Within r2SCAN, Hf3AlC (space group Cmcm) is found to have an electronic DOS in a window of about ±0.4 eV centered on the Fermi energy of 0.490 states/eV per atom and a highest Gamma-point phonon wavenumber of the calculated cell of 586.4 cm^-1. Within PBEsol, Pb2O3 (space group Cmcm) is found to have a computed E_gap of 0.98 eV. The (001) surface of W2Re (space group Fmmm) (6.6 Å film) was studied in PBE, where its electronic DOS in a window of about ±0.2 eV centered on the Fermi energy equals 0.993 states/eV per atom. the WMo (001) surface (space group P21/m) (15.4 Å slab) was studied in PBEsol, where its electronic DOS in a window of about ±0.2 eV centered on the Fermi energy equals 0.655 states/eV per atom.